Simulation summary

## the gas-phase dissociative electron attachment e⁻ + PhNO2 → C6H4NO2⁻ (SMILES O=[N+]([O-])c1[c]cccc1) + H, parent molecule: nitrobenzene
PBE0-D3(BJ)//ωB97X-D3(BJ) results
remark: not checked against measurements
thermochemical threshold energy at 0 K: 2.89 eV